Calculations on a single Ir-for-Ru substitution in the uppermost atomic plane of Ru(10-11) with BEEF-vdW on rescaled rev-vdW-DF2 geometries (remark: the same calculation in rev-vdW-DF2 missed its lab check on pure metals) yield a substitution energy of Ir for Ru relative to bulk Ir and bulk Ru of -0.37 eV and a segregation energy ΔE_seg referenced to a like site 4.4 Å beneath the surface (negative values favour this site) of -0.16 eV.
Calculations on a bilayer of PtSSe (Se-Pt-S from the bottom) on GaS midway between AbbA BcA and AbbA CaB stacking (stacking sequence read from the bottom up, capital letters denote anions, lattice-matched by strain) with HSE06-D3(BJ) on r2SCAN+rVV10 geometries (remark: not checked against measurements) yield a ΔV (top vacuum − bottom vacuum) of -843.8 mV.